[PBEsol ΔSCF on HSE06 geometries] Si(001)–SiO2 interface model 2, Si atom (bonded to 2 O at 1.61 to 1.62 Å, 1 Cl at 2.04 Å and 1 Si at 2.36 Å; bonded to the added Cl; 0.8 Å into the Si from the interface) at a regular Si-Si bond with added Cl (charge 0; spin moment 1 μB; 1.0 Å into the Si from the interface) in a stack (remark: atoms' shifts narrowly missed their lab check; one small model of the interface; the named bond stays whole, and another breaks; the frozen core made Si's shifts 12% too large in test molecules): Si 2p binding energy shift due to initial-state effects, relative to the line averaged over the silicon interior before the defect is introduced = 1.19 eV, final-state contribution to the Si 2p core-level shift relative to the mean line inside defect-free Si = 1.00 eV